Ca9Ag (space group Cmcm) | DFT-PBE | formation enthalpy -0.07 eV per atom
Rb₂Cd₂Br₅Cl (space group P4/m) | HSE06 under pressure (with PBEsol's cells and pressures) | dE_g/d(ln V) (HSE06) -3.60 eV | derivative of the minimum direct HSE06 bandgap with respect to ln V -3.48 eV
Ruddlesden–Popper Li₂La₂Ti₃O₁₀ | DFT (r2SCAN) | K0 131 GPa
La₂IrBr₂ (space group P3̄m1) | r2SCAN+rVV10 | cell volume per atom 30.9 A^3/atom
thallium bismuth selenide (space group R3̄m) | r2SCAN with spin-orbit coupling | r2SCAN+SOC band gap 0.19 eV
tetragonal copper chromite (space group I4₁/amd) | r2SCAN+U | transport spin polarization for the optimal current direction 0.0 % | largest altermagnetic band splitting 0.00 eV | average altermagnetic (AM) splitting of opposite-spin bands 0.000 eV
BaAgP (space group P6₃/mmc) | HSEsol | net magnetic moment μ 0.00 Bohr magnetons per atom
Ba₄Mn₂Nb₂O₁₁ (space group I4/mmm) | r2SCAN+U | largest atomic magnetic moment 4.02 Bohr magnetons | Js 0.00 T | min(E_non-FM) − EFM -14 meV per magnetic atom